Task: estimate the HSE06 result for a strontium dopant on an aluminum site (Sr_{Al}) in AlN (overall spin moment 3 μB when the defect charge is +2, 2 μB when it is +1, metastable arrangement when it is +1) (remark: the spin is unsure).
Answer: generalised configuration coordinate offset ΔQ between the +2 and +1 charge states 1.91 amu^½ Å and largest single-atom relaxation between charge states +2 and +1 0.16 Å

Q: What does RPBE//r2SCAN+rVV10 give for the reaction O-Fe(C5H5)* + HCOOH → O-Fe(O2CH)* + CpH (co-reactant's ligand exchange; following O-H* + FeCp2 → O-Fe(C5H5)* + CpH; the grafted Fe is bonded to one O and one OH of the surface) on α-cristobalite SiO2(101) terminated by 4.9 non-geminal single silanol groups per nm² (surface supercell of 1.63 nm²) (remark: r2SCAN+rVV10 missed its lab check on barriers)?
A: The activation barrier from the adsorbed state is 0.23 eV, the transition state energy with respect to the isolated reactants is 0.16 eV, the reverse barrier from the adsorbed products is 0.31 eV and the overall energy barrier including desorption (largest rise from any state to a later one) is 0.23 eV.

Q: What does r2SCAN give for interstitial Pd in cubic Y2O3 [Ia-3] (in the lowest form on its migration path) (remark: not checked against measurements)?
A: The defect relaxation volume in charge state +2 at EF = E_VBM is 10.1 Å3 and the trace of the relaxation volume tensor for q = +2, EF at the CBM is 18.8 Å3.

Task: estimate the r2SCAN result for polar orthorhombic (Pca21) HfO2 with Mg on 3.12% of the cation sites, compensating vacancies on 1.56% of the O sites and uncompensated vacancies on 1.56% of the O sites (stress-free, one quasi-random Hf31MgO62 cell) (remark: not checked against measurements).
Answer: calculated band gap (counting any defect levels) 2.07 eV

Task: estimate the r2SCAN ΔSCF on r2SCAN+rVV10 geometries result for a Si atom (bonded to H and 3 N) of intact adsorbed SiH(NMe2)3 on bare W(110) (coverage 0.88 per nm²) (remark: its lab check passed, but had no case like this; at best metastable, as a reacted form is lower).
Answer: Si 2p3/2 BE (vs. EF, one-point calibration to experiment) 101.56 eV

Q: What does DD-r2SCAN give for a zinc dopant on an indium site (Zn_{In}) in bixbyite In2O3 [Ia-3, No. 206] (6-fold O-coordinated In site, mean distance 2.19 Å, total magnetic moment 2 μB for q = +1 and 1 μB for q = 0) (remark: the same atoms are lower as another defect; such values missed their lab check)?
A: The FWHM at 0 K of the luminescence from electron capture by a centre of charge +1 is 0.49 eV.

Q: What does PBEsol give for indium diffusion along the Σ5 (210)[001] symmetric tilt grain boundary in fcc iridium (remark: the same calculation in r2SCAN missed its lab check)?
A: The solute segregation energy from the preferred site in bulk iridium (negative for binding) is -1.18 eV.

Q: What does RPBE on r2SCAN geometries give for the manganese interstitial (Mn_{i}) in Pd2Si [P-62m, No. 189] (remark: not checked against measurements)?
A: The Mn defect formation energy (reference: elemental bulk Mn) is 0.48 eV.

Q: What does rev-vdW-DF2 on r2SCAN+rVV10 geometries give for the reaction La-O + H2O → La-OH + H-O of one molecule with one La-O bond in amorphous La2Hf2O7 (at one 2.42 Å bond picked for a low transition state, with the attacked La bonded to 6 O, and the leaving O to 1 Hf and 2 La at angles of 104° and 131° to the bond) (remark: barely checked against measurements; a learned potential made the glass; other bonds change too; probably about 0.2 eV too low, to judge by coupled cluster on molecules; the search is unsure in glasses with a metal; next to no barrier is left with zero-point energy; the attacked bond doesn't fully break)?
A: The activation energy Ea from the lowest-energy pre-reaction state at the bond is 0.07 eV.

Q: What does HSE06 ΔSCF on r2SCAN+rVV10 geometries give for a Ta atom (in C12H29N3Ta; bonded to 3 N, and to O of the surface) of reacted Ta(NtBu)(NEt2)3 (split into C12H29N3Ta (on O and Zr) and C4H10N (on Zr)) on clean m-ZrO2(-111) (coverage 0.56 × 10¹⁴ cm⁻²) (remark: not checked against measurements; other products may be lower; less sure for a transition metal in a compound)?
A: The core-level Ta 4f7/2 binding-energy shift (relative to Ta bonded to 4 N in gaseous Ta(NtBu)(NEt2)3) is 1.23 eV.

Task: estimate the r2SCAN result for an O atom (bonded to 1 In, 1 Ga and 2 Zn; 3.41 Å from the defect) at an O vacancy (charge 0; the missing O was bonded to 2 In and 1 Zn; nearest metals In at 1.9 Å, Zn at 2.3 Å, Zn at 2.6 Å, In at 2.7 Å and Zn at 3.2 Å) in a-InGaZnO (In:Ga:Zn = 2:1:2) (remark: such values missed their lab check; a learned potential made the glass; it may ionize in a larger cell).
Answer: NQCC C_Q for ¹⁷O 1.50 MHz and asymmetry parameter η of the electric field gradient tensor 0.76

Task: estimate the r2SCAN+rVV10//rev-vdW-DF2 result for the dissociation of adsorbed HCOOH into adsorbed CHOH and O on Rh(111) with 1.9 preadsorbed Cp ligands per nm² (A = 1.57 nm²) (remark: the same calculation in rev-vdW-DF2 missed its lab check on clean surfaces' barriers; the slab's lower magnetic state isn't used; the clean surface's cell may differ in width).
Answer: ΔΔE_TS (covered − clean, each vs. gas phase) -0.05 eV